formula, space group, theory, remark, result
SnMn₂Se₄, Cmmm, DFT (r2SCAN), -, volume per atom 23.1 Å³/atom
SnSi5Ge4, Imm2, r2SCAN-L, doubtful: it includes the strain energy of another functional's geometry, E_f 0.06 eV per atom